First-principles data

When Zn5Mg3S5Se3 (No. 156) is calculated with r²SCAN, the average electron effective mass is 0.19 m₀.
We ran r²SCAN on TiZrRa2O6 (No. 225) (remark: doubtful) and found that its hole effective mass (harmonic mean over directions) is 1.351 m₀.
We ran SCAN+rVV10 on Zn2Cd2S3Se (No. 160) and found that its average volume per atom is 22.8 Å³ per atom.
We ran SevenNet-0 (machine-learned potential) on ZnNa2O2 (No. 166) (remark: doubtful: it relaxed to a cell whose proportions differ from the given one's by over 8%; without LO-TO splitting) and found that its highest phonon wavenumber at q = 0 (without LO–TO splitting) is 419 1/cm.
When VNb2Zr2N5 (No. 156) is calculated with LDA (remark: doubtful: it includes the strain energy of another functional's geometry), the E_f is -1.79 eV/atom.
When Ag3SbO4 (No. 218) (+2% [110] uniaxial strain, lateral dimensions fixed) is calculated with HSE12, the E_strain is 1.466 meV per atom and the uniaxial stress (tension positive) is 1.368 GPa.
We ran HISS on Ga2Ag3Ca (No. 65) (+2% biaxial (001) strain at constant perpendicular cell length) and found that its electronic density of states near the Fermi level (within about 0.2 eV) is 0.271 states/eV per atom and its mean in-plane stress σ_∥ (positive = tensile) is 2.703 GPa.
When LiYSe2 (R3m) is calculated with WC, the average electron effective mass is 0.63 m₀.
We ran r²SCAN on Cd2Sr2SiGe (No. 99) (at the lattice parameters of Sr2Mg2SiGe) (remark: without LO-TO splitting) and found that its highest phonon wavenumber at q = 0 (without LO–TO splitting) is 224 1/cm.
Measurements on unstrained AlSb (F-43m) find a density of 4.28 g/cm³. When wurtzite aluminum antimonide (No. 186) (-0.75% biaxial strain parallel to (0001)) is calculated with r²SCAN, the length of lattice vector a is 4.326 Å, the length of lattice vector c is 7.208 Å, the density is 4.228 g cm⁻³, the mean NN distance is 2.662 Å, the minimum distance from Al to its nearest neighbors is 2.662 Å and the longest Al–neighbour distance in the first coordination sphere is 2.683 Å.
When Cu5YSb (No. 123) (at the lattice parameters of YPd5Sb) is calculated with GGA-PBEsol, the electronic density of states near the Fermi level (within about 0.2 eV) is 0.524 states/eV per atom.
We ran r²SCAN0 on InGaSrS4 (No. 125) and found that its average volume per atom is 24.7 Å³ per atom.
When BaCaF2Br2 (P4mm) is calculated with revTPSS (remark: doubtful: it includes the strain energy of another functional's geometry), the E_f is -3.11 eV/atom.
When CuMo (No. 38) is calculated with LAK, the calculated energy band gap is 0.00 eV.
We ran PET-OMat-S (machine-learned potential) on cuprous chromite (CuCrO2) (No. 63) (uniaxially strained by -3% along [100]) and found that its Γ-point frequency of the computational cell's topmost phonon branch is 716.5 1/cm.
We ran HSE on Sr5Sb2OTe (P4/mmm) and found that its E_f is -1.73 eV/atom.
We ran GGA-PBEsol on CuV (No. 11) and found that its length of lattice vector a is 2.400 Å, its lattice parameter b is 4.207 Å, its length of lattice vector c is 4.792 Å, its density is 7.880 g cm⁻³, its mean NN distance is 2.400 Å and its conventional unit cell angle β is 94.17 °.
We ran GGA-PBEsol on In2PSb (No. 160) and found that its lowest optical phonon frequency at Γ (imaginary shown as negative) is 38.72 1/cm.
We ran LDA on PbGeSi4 (No. 156) and found that its average volume per atom is 22.7 Å³ per atom.
We ran HSE on PdCaN (No. 123) (remark: doubtful: it includes the strain energy of another functional's geometry) and found that its E_f is -0.48 eV/atom.
When TlLi2AsSe4 (No. 121) is calculated with MVS, the calculated energy band gap is 1.09 eV.
We ran mBEEF on Bi4Mg5Ca (No. 164) and found that its average volume per atom is 28.9 Å³ per atom.
We ran DD-PBE0 on silver plumbite (Ag2PbO2) (No. 15) (+2.4% biaxial strain parallel to (010)) and found that its calculated energy band gap is 2.30 eV.
We ran LDA on Mg3Ti4 (No. 191) and found that its average volume per atom is 17.7 Å³ per atom.